Computed values

Task: estimate the HISS result for Si-O• near SiO₂/Si(001) (model 4) (3.1 Å into a-SiO₂ from interface 2 (E_F = E_VBM of Si, μ set by H₂ molecules)) (remark: one site in one model; not checked against measurements).
Answer: E_form(q = -1) with respect to the H-passivated site 2.46 eV

Task: estimate the HISS result for an O dangling bond (backed by one Al) near the interface of amorphous Al2O3 on monolayer WSe2 (1.0 Å into the amorphous Al2O3 from interface 2, Fermi level at the VBM of monolayer WSe2, against H2 molecules) (remark: one site in one model; a nearby site is lower; a lower state of another sort isn't counted; the defect moves or rebonds away from this site; not checked against measurements).
Answer: E_form(q = -1) with respect to the H-passivated site 2.68 eV

Task: estimate the DFT (r2SCAN) result for a •N≡Ga3 center near the interface of HfO₂ on GaN(0001) (d = 1.3 Å into GaN from interface #2, GaN(000-1) (N face)–HfO₂, ε_F at VBM(GaN), ref. H₂ molecule) (remark: one site in one model; the defect moves or rebonds away from this site; not checked against measurements).
Answer: E_form(q = +1) with respect to the H-passivated site 1.47 eV

Task: estimate the DFT (r2SCAN) result for a Si dangling bond (backed by two Si and one Ge, a model of the Pb1 centre) near the interface of SiO₂ on Si₀.₅Ge₀.₅(001) with the in-plane lattice parameter of the Si₀.₅Ge₀.₅ fixed to that of Si (1.0 Å into the Si0.5Ge0.5 from interface 1, Fermi level at the VBM of Si0.5Ge0.5, against H2 molecules) (remark: one site in one model; not checked against measurements).
Answer: E_form(q = 0) with respect to the H-passivated site 0.99 eV and E_form(q = -1) with respect to the H-passivated site 1.30 eV

Task: estimate the hybrid DFT (HSE06) result for a threefold-coordinated Si atom with one dangling bond and three O neighbours, near the interface between SiO₂ and Si₀.₇₅Ge₀.₂₅(110) strained to the Si lattice (4.3 Å into the amorphous SiO2 from interface 2, Fermi level at the VBM of Si0.75Ge0.25, against H2 molecules) (remark: one site in one model; not checked against measurements).
Answer: E_form(q = +1) with respect to the H-passivated site 1.41 eV, E_form(q = 0) with respect to the H-passivated site 1.98 eV and E_form(q = -1) with respect to the H-passivated site 3.71 eV

Q: What does hybrid DFT (HSE06) give for an As dangling bond (backed by two Ga and one In) near the interface of Al2O3 on In0.5Ga0.5As(110) (1.0 Å into the In0.5Ga0.5As from interface 2, the lower (110) face of In0.5Ga0.5As against Al2O3, Fermi level at the VBM of In0.5Ga0.5As, against H2 molecules) (remark: one site in one model; not checked against measurements)?
A: The E_form(q = 0) with respect to the H-passivated site is 0.27 eV and the E_form(q = -1) with respect to the H-passivated site is 0.14 eV.

Q: What does hybrid DFT (HSE06) give for a C dangling bond (backed by three Si, a C adatom over a second-layer C) near the interface of SiO2 on the polar faces of 4H-SiC (0.4 Å into the amorphous SiO2 from interface 1, the Si face, (0001), of 4H-SiC against SiO2, Fermi level at the VBM of 4H-SiC, against H2 molecules) (remark: one site in one model; not checked against measurements)?
A: The E_form(q = +1) with respect to the H-passivated site is -0.09 eV, the E_form(q = 0) with respect to the H-passivated site is 2.39 eV and the E_form(q = -1) with respect to the H-passivated site is 5.65 eV.

Task: estimate the hybrid DFT (HSE06) result for a Si dangling bond (backed by three Si) near the interface of HfO2/SiO2 on Si(001) (0.7 Å into the Si from interface 4, the lower (001) face of Si against SiO2, Fermi level at the VBM of Si, against H2 molecules) (remark: one site in one model; not checked against measurements).
Answer: E_form(q = +1) with respect to the H-passivated site 1.11 eV, E_form(q = 0) with respect to the H-passivated site 1.03 eV and E_form(q = -1) with respect to the H-passivated site 1.81 eV

Task: estimate the HISS result for a Si dangling bond (backed by two N and one O) near the interface of SiO2 on Si3N4 (0.7 Å into the amorphous Si3N4 from interface 2, Fermi level at the VBM of amorphous Si3N4, against H2 molecules) (remark: one site in one model; its depth differs with its charge; not checked against measurements).
Answer: E_form(q = +1) with respect to the H-passivated site -0.55 eV

Q: What does hybrid DFT (HSE06) give for a dangling bond on an N atom bonded to two Al and one Ga, near SiO₂/polar-Al₀.₂₅Ga₀.₇₅N interfaces (d = 1.0 Å into Al₀.₂₅Ga₀.₇₅N from interface #2, Al₀.₂₅Ga₀.₇₅N(000-1) (N face)–SiO₂, ε_F at VBM(Al₀.₂₅Ga₀.₇₅N), ref. H₂ molecule) (remark: one site in one model; not checked against measurements)?
A: The E_form(q = 0) with respect to the H-passivated site is 2.56 eV and the E_form(q = -1) with respect to the H-passivated site is 4.34 eV.

Q: What does hybrid DFT (HSE06) give for an N(Si)2 dangling-bond defect near the interfaces of Si₃N₄ with the polar faces of Al₀.₂₅Ga₀.₇₅N (3.3 Å into the amorphous Si3N4 from interface 1, the metal face, (0001), of Al0.25Ga0.75N against Si3N4, Fermi level at the VBM of Al0.25Ga0.75N, against H2 molecules) (remark: one site in one model; the defect moves or rebonds away from this site; not checked against measurements)?
A: The E_form(q = -1) with respect to the H-passivated site is 3.43 eV.

Task: estimate the DFT (r2SCAN) result for a •N≡Ga3 center near the SiO₂ interface with polar GaN surfaces (d = 1.1 Å into GaN from interface #2, GaN(000-1) (N face)–SiO₂, ε_F at VBM(GaN), ref. H₂ molecule) (remark: one site in one model; not checked against measurements).
Answer: E_form(q = 0) with respect to the H-passivated site 2.58 eV and E_form(q = -1) with respect to the H-passivated site 3.78 eV

Task: estimate the HISS result for Ge-O• near GeO₂/Ge(001) (model 2) (4.3 Å into a-GeO₂ from interface 2 (E_F = E_VBM of Ge, μ set by H₂ molecules)) (remark: one site in one model; not checked against measurements).
Answer: E_form(q = 0) with respect to the H-passivated site 3.23 eV and E_form(q = -1) with respect to the H-passivated site 2.47 eV

Task: estimate the hybrid DFT (HSE06) result for an N dangling bond (backed by two Si) near the interface of Si3N4 on the polar faces of GaN (3.3 Å into the amorphous Si3N4 from interface 1, the Ga face, (0001), of GaN against Si3N4, Fermi level at the VBM of GaN, against H2 molecules) (remark: one site in one model; the defect moves or rebonds away from this site; not checked against measurements).
Answer: E_form(q = -1) with respect to the H-passivated site 3.22 eV

Q: What does hybrid DFT (HSE06) give for an N dangling bond (backed by two Si) near the interface of Si3N4 on Si(111) (0.8 Å into the amorphous Si3N4 from interface 1, Fermi level at the VBM of Si, against H2 molecules) (remark: one site in one model; a nearby site is lower; a lower state of another sort isn't counted; not checked against measurements)?
A: The E_form(q = +1) with respect to the H-passivated site is 3.00 eV.

Task: estimate the r2SCAN+rVV10 result for an O dangling bond (backed by one Al) near the interface of amorphous Al₂O₃ on monolayer MoS₂ (0.3 Å into the amorphous Al2O3 from interface 2, Fermi level at the VBM of monolayer MoS2, against H2 molecules) (remark: one site in one model; includes a wider rearrangement of the stack; not converged with the cell's size; not checked against measurements).
Answer: E_form(q = +1) with respect to the H-passivated site 1.14 eV

Q: What does HISS give for a Si dangling bond (backed by three Si) near the interface of Al2O3/SiO2 on Si(001) (0.7 Å into the Si from interface 4, the lower (001) face of Si against SiO2, Fermi level at the VBM of Si, against H2 molecules) (remark: one site in one model; not checked against measurements)?
A: The E_form(q = +1) with respect to the H-passivated site is 1.10 eV, the E_form(q = 0) with respect to the H-passivated site is 1.18 eV and the E_form(q = -1) with respect to the H-passivated site is 2.40 eV.

Task: estimate the DFT (r2SCAN) result for an As dangling-bond defect (two Ga back bonds) in the near-interface region of the Al₂O₃/GaAs(001) stack with As-terminated GaAs (0.7 Å into the GaAs from interface 1, the upper As-terminated (001) face of GaAs against Al2O3, Fermi level at the VBM of GaAs, against H2 molecules) (remark: one site in one model; not checked against measurements).
Answer: E_form(q = +1) with respect to the H-passivated site -0.19 eV, E_form(q = 0) with respect to the H-passivated site 0.54 eV and E_form(q = -1) with respect to the H-passivated site 1.00 eV

Q: What does HISS give for a •As≡Ga3 center near the interface of HfO₂ on GaAs(110) (1.1 Å into the GaAs from interface 2, the lower (110) face of GaAs against HfO2, Fermi level at the VBM of GaAs, against H2 molecules) (remark: one site in one model; not checked against measurements)?
A: The E_form(q = +1) with respect to the H-passivated site is 1.43 eV, the E_form(q = 0) with respect to the H-passivated site is 0.81 eV and the E_form(q = -1) with respect to the H-passivated site is 1.14 eV.

Task: estimate the DFT (r2SCAN) result for Si dangling bond back-bonded to two Si and one O near the interface of the Hf₀.₅Zr₀.₅O₂/SiO₂/Si(001) stack (0.5 Å into the Si from interface 4, the lower (001) face of Si against SiO2, Fermi level at the VBM of Si, against H2 molecules) (remark: one site in one model; not checked against measurements).
Answer: E_form(q = +1) with respect to the H-passivated site 1.34 eV, E_form(q = 0) with respect to the H-passivated site 1.32 eV and E_form(q = -1) with respect to the H-passivated site 2.16 eV

Q: What does HISS give for a Si3≡Si• dangling bond near the Al₂O₃/Si(001) interface (0.9 Å into the Si from interface 1, the upper (001) face of Si against Al2O3, Fermi level at the VBM of Si, against H2 molecules) (remark: one site in one model; not checked against measurements)?
A: The E_form(q = +1) with respect to the H-passivated site is 0.80 eV, the E_form(q = 0) with respect to the H-passivated site is 0.98 eV and the E_form(q = -1) with respect to the H-passivated site is 1.85 eV.

Q: What does HISS give for a near-interface N dangling bond in Al₂O₃/Al₀.₂₅Ga₀.₇₅N(0001) with two N-Ga back bonds and one N-Al back bond (d = 1.3 Å into Al₀.₂₅Ga₀.₇₅N from interface #2, Al₀.₂₅Ga₀.₇₅N(000-1) (N face)–Al₂O₃, ε_F at VBM(Al₀.₂₅Ga₀.₇₅N), ref. H₂ molecule) (remark: one site in one model; not checked against measurements)?
A: The E_form(q = 0) with respect to the H-passivated site is 2.57 eV and the E_form(q = -1) with respect to the H-passivated site is 4.58 eV.

Task: estimate the DFT (r2SCAN) result for a Si dangling bond (backed by three Si, a centre of the Pb family) near the interface of Si₂N₂O/Si(001) (Fermi level at the VBM of Si, H₂ molecules as reference, 0.9 Å into Si from interface 1) (remark: one site in one model; not checked against measurements).
Answer: E_form(q = +1) with respect to the H-passivated site 1.00 eV, E_form(q = 0) with respect to the H-passivated site 0.91 eV and E_form(q = -1) with respect to the H-passivated site 1.77 eV

Q: What does DFT (r2SCAN) give for a Si dangling bond back-bonded to three Si atoms near the interface of a Si(001)/SiO₂/ZrO₂ stack (0.7 Å into the Si from interface 4, the lower (001) face of Si against SiO2, Fermi level at the VBM of Si, against H2 molecules) (remark: one site in one model; a lower electronic state wasn't relaxed; not checked against measurements)?
A: The E_form(q = +1) with respect to the H-passivated site is 1.19 eV.